Computed values

We ran r²SCAN on LaRuCu [Imma, orthorhombic] and found that its elastic constant (C11) is 133 GPa, its elastic constant (C12) is 121 GPa, its elastic constant (C13) is 99.9 GPa, its elastic constant (C22) is 175 GPa, its elastic constant (C23) is 89.8 GPa and its elastic constant (C33) is 137 GPa.